Computed values

DFT-r2SCAN run on Ga₂Ta₃ intermetallic (No. 127), (100) facet, thickness t = 13.7 Å finished: density of states within about 0.2 eV of the Fermi level = 0.522 states/eV per atom
r2SCAN+rVV10 run on Mn₃Ir intermetallic (No. 194), (101̄0) facet, thickness t = 8.9 Å (remark: doubtful) finished: density of states within about 0.2 eV of the Fermi level = 0.897 states/eV per atom
DFT-PBEsol run on CoFe intermetallic (No. 187), (112̄0) facet, thickness t = 8.7 Å finished: density of states within about 0.2 eV of the Fermi level = 0.959 states/eV per atom, largest spin moment on one atom = 2.898 μB
DFT-PBE run on cobalt nickel silicide (CoNi₂Si₆) (No. 164), (112̄0) facet, thickness t = 7.6 Å finished: density of states within about 0.2 eV of the Fermi level = 0.282 states/eV per atom
DFT (LDA) run on HfGa (P-6m2), (11-20) surface, 9.4 Å film finished: density of states within about 0.2 eV of the Fermi level = 0.885 states/eV per atom
PBEsol+D3(BJ) run on ordered Ge₀.₇₅Sn₀.₂₅ (No. 156) finished: density of states within about 0.2 eV of the Fermi level = 0.093 states/eV per atom
DFT-PBE run on LiYGa₄ intermetallic (No. 187) finished: density of states within about 0.2 eV of the Fermi level = 0.099 states/eV per atom
PBE+D3(BJ) run on TiSSe (No. 156) finished: density of states within about 0.2 eV of the Fermi level = 0.253 states/eV per atom, mean Fermi velocity = 3.674 10⁵ m/s